Calculated properties

Formula, Case, Functional, Remark, Result
a free-standing (101) film of 5 cation layers cut from tetragonal (P42/nmc) ZrO2, "indexed on a 3.6 × 3.6 × 5.2 Å cell, with 1 HF taken up on each face per 45 Å² cell", r2SCAN+rVV10, not checked against measurements, "mean cation Bader charge QB in cation layer 1 from the surface, averaged over the upper and lower faces 2.68 e; mean cation Bader charge QB in cation layer 2 from the surface, averaged over the upper and lower faces 2.69 e; mean cation Bader charge QB in cation layer 3 from the surface, averaged over the upper and lower faces 2.69 e"
polar o-phase (Pca21) HfO2 (111) film with 3 layers of metal ions and vacuum on both sides, "polarization along c, H2O adsorbed on both sides, 4 per side per 45 Å² surface cell", r2SCAN+rVV10, not checked against measurements, ⟨q_Bader⟩ of cations in cation layer 1 (numbered from the surface that P points to) 2.66 e; ⟨q_Bader⟩ of cations in cation layer 2 (numbered from the surface that P points to) 2.67 e; ⟨q_Bader⟩ of cations in cation layer 3 (numbered from the surface that P points to) 2.67 e
polar o-phase (Pca21) Hf0.5Zr0.5O2 (101) film with 8 layers of metal ions and vacuum on both sides, "+3% in-plane biaxial strain, no adsorbates, polar axis along [001], Hf and Zr on alternating planes", r2SCAN+rVV10, not checked against measurements; it may have no barrier to the lower form; only metastable, ⟨q_Bader⟩ of cations in cation layer 1 (numbered from the surface that P points to) 2.56 e; ⟨q_Bader⟩ of cations in cation layer 2 (numbered from the surface that P points to) 2.65 e; ⟨q_Bader⟩ of cations in cation layer 3 (numbered from the surface that P points to) 2.66 e; ⟨q_Bader⟩ of cations in cation layer 4 (numbered from the surface that P points to) 2.67 e; ⟨q_Bader⟩ of cations in cation layer 5 (numbered from the surface that P points to) 2.67 e; ⟨q_Bader⟩ of cations in cation layer 6 (numbered from the surface that P points to) 2.68 e